First-principles data

Task: estimate the OFR2 result for KAgPtF6 in P312, trigonal (+1% biaxial strain in the (0001) plane).
Answer: energy relative to the unstrained cell 0.451 meV/atom and mean in-plane stress, positive in tension 0.607 GPa

Task: estimate the r2SCAN+D3(BJ) result for ZrTiSe2S2 in P2/m, monoclinic (-0.75% biaxial strain in the (100) plane).
Answer: energy relative to the unstrained cell 1.416 meV/atom and mean in-plane stress, positive in tension -1.219 GPa

Q: What does PET-OMat-S (machine-learned potential) give for Ti2Fe3Al in P4/mmm, tetragonal (+2% uniaxial strain along [001])?
A: The energy relative to the unstrained cell is 4.379 meV/atom and the uniaxial stress, positive in tension is 5.456 GPa.

Task: estimate the DFT-PBEsol result for In3Ga4SbAs6 in R3m, rhombohedral (+2% biaxial strain in the (0001) plane, other dimensions held).
Answer: energy relative to the unstrained cell 8.404 meV/atom and mean in-plane stress, positive in tension 2.579 GPa